According to r2SCAN meta-GGA, ZnCd2 (Fm-3m) has a volume of 21.5 Å³/atom. At the r2SCAN meta-GGA level, Sr2InSi (Amm2) shows an electron-phonon coupling constant λ of 0.200 and an electrons' mean free path at 300 K of 8.360 nm. According to PET-OMAD-S (machine-learned potential), TiSi3C4 (P3m1) has a shear modulus (Hill average) of 104.4 GPa, a Young's modulus (Hill average) of 265.7 GPa, an elastic constant C11 of 392.1 GPa, an elastic constant C12 of 107.2 GPa, an elastic constant C13 of 81.94 GPa and an elastic constant C33 of 425.0 GPa. At the AM05 level, Ga2Al (P4/mmm) shows a computed band gap of 0.00 eV. According to GGA-PBEsol, InCuSb (F-43m) (remark: without LO-TO splitting) has a highest zone-center phonon frequency of 126 cm-1. According to PET-OMat-S+D3(BJ) (machine-learned potential), ScIn2N3 (P-3m1) ((0001)-plane biaxial strain: -1.5%, cell clamped out of plane) has an energy relative to the unstrained cell of 8.115 meV/atom and a mean in-plane stress, positive in tension of -7.330 GPa. According to PET-MAD-S 1.6 (machine-learned potential), FrCs3Br4 (Cmmm) (remark: without LO-TO splitting) has a highest zone-center phonon frequency of 72 cm-1. At the r2SCAN meta-GGA level, LaAuO2 (R-3m) (at 4 GPa) (remark: without LO-TO splitting) shows a highest zone-center phonon frequency of 663 cm-1. At the PBEsol+SOC level, Pd5Ag3 (Cmmm) shows a computed band gap of 0.00 eV. According to GGA-PBEsol, Ca6Sn2NF (Fm-3m) has a volume of 22.8 Å³/atom. According to WC, FeGa2Si (P63/mmc) ((0001)-plane biaxial strain: -3.6%, cell clamped out of plane) has a computed band gap of 0.00 eV. According to mBEEF, NiO (R-3m) (uniaxially strained by -2% along [1-100]) has a net magnetic moment of 0.00 μB/atom.